r²SCAN+rVV10 gives trigonal RbCuGa2Br8 [P-3] a main component Vzz of the EFG tensor at Rb of 0.006 ×10²¹ V/m², an asymmetry parameter of the electric field gradient at Rb of 0.00, an unsigned quadrupole coupling constant (QCC) of Rb of 0.019 MHz, a maximum rubidium nuclear quadrupole resonance (NQR) frequency of 0.009 MHz, a main component Vzz of the EFG tensor at Cu of -0.62 ×10²¹ V/m² and an asymmetry parameter of the electric field gradient at Cu of 0.00.